DFT results

K₂VNbO₆ (potassium vanadium niobium oxide) (Fm3̄m); PBE; mass density: 4.369 g cm⁻³; mean nearest-neighbour distance: 2.094 Å; cell parameter a: 7.849 Å; average distance from the V site to its 6 nearest neighbors: 1.912 Å
cubic Ag₂O; MACE-MPA-0 (machine-learned potential); incompressibility: 61 GPa
IrPd₂Ni₅Si₈ (iridium palladium nickel silicide) (Pm), -0.75% [100] uniaxial strain; PET-OMAD-S (machine-learned potential); cell volume per atom: 13 Å3/atom
LaLuTa₂O₈ (lanthanum lutetium tantalum oxide) (P2); PBE; ΔHf: -3.3 eV atom⁻¹